First-principles data

Within HSE06 on r2SCAN+rVV10 geometries, 6.25 cat.% Gd + 3.12 cat.% Ce co-doped tetragonal Hf0.5Zr0.5O2 (P42/nmc) with compensating O vacancies on 1.56% of O sites (cell and ions relaxed to zero stress, single Zr15Hf14Gd2CeO63 SQS cell) (remark: the same calculation in r2SCAN+rVV10 missed its lab check) is found to have an energy relative to the polar Pca21 phase of 15.7 meV per formula unit.
Within r2SCAN+rVV10, monoclinic (P21/c) ZrO2 with La on 3.12% of the cation sites and Ta on 3.12% of the cation sites (stress-free, one quasi-random Zr30LaTaO64 cell) (remark: not checked against measurements) is found to have an energy relative to the polar Pca21 phase of -25.8 meV per formula unit.
Within PBEsol, P42/nmc tetragonal ZrO2 containing 3.12% scandium and 3.12% tantalum on the metal sites (cell and ions relaxed to zero stress, single Zr30ScTaO64 SQS cell) (remark: the same calculation in r2SCAN+rVV10 missed its lab check) is found to have an energy relative to the polar Pca21 phase of 28.9 meV per formula unit.
La,Ta co-doped antipolar orthorhombic Pbca HfO2 with 6.25% La and 6.25% Ta on the cation sites (cell and ions relaxed to zero stress, single Hf28La2Ta2O64 SQS cell) was studied in r2SCAN (remark: not checked against measurements), where its energy relative to the polar Pca21 phase equals -14.8 meV per formula unit.